Formula & Symmetry & System & Method & Remark & Result \\
\hline
Sc4Au4CuAg3 & I4mm & - & DFT-PBEsol & - & enthalpy of formation -0.60 eV/atom \\
CaMg2Cd3 & P4/mmm & - & DFT-PBEsol & - & theoretical band gap E_g 0.00 eV \\
Na3In3Se2S4 & C2/m & - & r2SCAN+rVV10 & doubtful & directionally averaged hole effective mass (harmonic mean) 0.662 m0 \\
Al6SbAs5 & Cm & - & DFT-PBEsol & without LO-TO splitting & ω_max(Γ) 389 cm^-1 \\
BaCaMo2N2 & P-4m2 & - & PET-MAD-S 1.6 (machine-learned potential) & - & modulus of rigidity (Hill average) 51.84 GPa; Young's modulus (Voigt–Reuss–Hill average) 132.4 GPa; second-order elastic constant C11 181.6 GPa; second-order elastic constant C12 75.23 GPa; second-order elastic constant C13 62.10 GPa; second-order elastic constant C33 140.0 GPa \\
Cd4Hg3S6Se & R3m & - & hybrid DFT (HSE06) & - & volume 26.2 Å3/atom \\
Al8P4As3Sb & P3m1 & - & hybrid DFT (HSE06) & - & enthalpy of formation -0.60 eV/atom \\
magnesium iron hydride & Fm-3m & under 20 GPa pressure & PET-OMAD-S (machine-learned potential) & - & polycrystalline longitudinal elastic wave velocity v_l 9.018 km s⁻¹; isotropic aggregate V_S 5.419 km s⁻¹; elastic Debye temperature θ_D 988.6 K \\
CsAlC2S6 & R-3 & - & DFT (r2SCAN) & - & enthalpy of formation -0.37 eV/atom \\
Y2GeO5 & Cmc21 & +1% biaxial strain in the (001) plane & DFT-PBEsol & - & E(ε) − E(0) 1.916 meV/atom; ⟨σ_∥⟩ (tension positive) 2.281 GPa \\
Rb2Cu2SSe & Amm2 & - & DFT (LDA) & - & enthalpy of formation -0.73 eV/atom \\
SrHN & I4mm & - & SCAN & - & enthalpy of formation -0.83 eV/atom \\
CsRb2I3 & P-3m1 & - & DFT (r2SCAN) & without LO-TO splitting & ω_max(Γ) 89 cm^-1 \\
CuGe2Sb3 & Imm2 & - & DFT (LDA) & - & DOS within ~0.2 eV of E_F 0.148 states/eV per atom \\
BaSrFe2S6 & Fm-3m & - & HSE12s & doubtful & volume 21.6 Å3/atom \\
BaMgAu2V2O8 & P-3 & - & r2SCAN+D3(BJ)-ATM & - & enthalpy of formation -2.16 eV/atom \\